Calculated properties

Compound; Symmetry; Theory; Remark; Energy of mixing from Pt and Ir in the Fm-3m structure [meV/atom]
IrPt; P4/mmm; DFT (LDA); doubtful: it includes the strain energy of another functional's geometry; 115.3